DFT results

formula & space group & case & theory & minimum optical phonon frequency ω$_{min}$ at the Γ point (imaginary modes negative) [cm⁻¹] \\
\hline
Ba$_2$FeVO$_6$ & No. 25 & - & MACE-MPA-0 (machine-learned potential) & -309.8 \\
zinc-blende InP & - & (001) biaxial strain, ε = +2% & DFT-PBE & 273.5 \\
CaCdCl4 & - & sheet, +1.5% uniaxial strain in its plane, at right angles to a shortest lattice vector & DFT-PBE & 54.41 \\
Ti3Si5C8 & P-4 & - & PET-OMAD-S (machine-learned potential) & 168.0 \\
ordered CdBr$_{1.5}$I$_{0.5}$ & No. 187 & - & PET-MAD-S 1.6 (machine-learned potential) & -34.26 \\
La$_2$ScInO$_6$ & No. 123 & - & MACE-MPA-0 (machine-learned potential) & -260.4 \\
TiS$_2$ & - & 2D sheet, constrained to the ZrS$_2$ lattice & DFT-PBEsol & -62.15 \\
2H-WSe$_2$ & No. 194 & - & PET-MAD-S 1.6+D3(BJ) (machine-learned potential) & 13.08 \\
wurtzite AlN & P63mc & - & PET-MAD-S 1.6 (machine-learned potential) & 248.6 \\
AgNaCl$_2$ & No. 166 & - & PET-OMat-S (machine-learned potential) & 69.10 \\
CoNi$_2$Pd & No. 156 & - & EAM (force field) & 70.30 \\
Ga$_2$ZnSnO$_6$ & No. 187 & - & MACE-MPA-0 (machine-learned potential) & -48.98 \\
wurtzite GaAs & No. 186 & -2.25% [11$\bar{2}$0] uniaxial strain, lateral dimensions fixed & DFT (LDA) & 51.85 \\
LiInTe$_2$ & No. 156 & (0001) biaxial strain, ε = +0.75% & PET-MAD-S 1.6 (machine-learned potential) & 35.85 \\
TiSnS$_3$Se & No. 156 & - & PET-OMat-S+D3(BJ) (machine-learned potential) & 32.05 \\
L10 TiGa & P4/mmm & - & SevenNet-0 (machine-learned potential) & 169.0 \\